| Formula | Space group | Functional | Logarithmic average frequency of the Eliashberg function α²F(ω) with spin-orbit effects [meV] | London magnetic penetration depth of the defect-free crystal with spin-orbit coupling (SOC) [nm] | Clean-limit coherence length with SOC [nm] | Superconducting gap variation over the Fermi surface with SOC [%] | Electron–phonon coupling constant times mean square phonon energy, including spin–orbit coupling [meV²] |
|---|---|---|---|---|---|---|---|
| AcMg | Pm-3m | GGA-PBEsol | 9.0 | 67 | 366 | 44 | 87 |